rhombohedral Sc2SnAs (No. 166), Sc_Sn^0, 28-atom host supercell / optB88-vdW / N(E) within ~0.4 eV of E_F: 0.620 states/eV per atom
VMoC (P3m1), neutral Mo vacancy, 27-atom cell / r2SCAN+SOC / N(E) within ~0.4 eV of E_F: 0.517 states/eV per atom